Calculated properties

cubic diamond (C), O–Be complex (O(C)–Be(C)), charge +1, spin 1/2, about Cs symmetry, nucleus: C with 3 C at 1.50 to 1.53 Å and 1 Be at 1.63 Å, 2.71 Å from the atom with the most spin, mean of 2 alike; DD-PBE0 on HSE06 geometries; carbon-13 contact hyperfine coupling: 14.9 MHz; b(¹³C) (where A∥ = a + 2b): 8.26 MHz; integrated spin magnetization in the atom's Voronoi volume: 0.061 electrons
4H-SiC, Pd incorporated on the Si sublattice, 4H polytype, charge 0, spin 1, on the hexagonal site of Si, about Cs symmetry, nucleus: C with 3 Si at 1.85 Å and 1 Pd at 2.08 Å, 2.08 Å from the atom with the most spin; DD-PBE0 on HSE06 geometries (remark: the ground state is unsure); carbon-13 contact hyperfine coupling: 20.8 MHz; b(¹³C) (where A∥ = a + 2b): 14.2 MHz; integrated spin magnetization in the atom's Voronoi volume: 0.323 electrons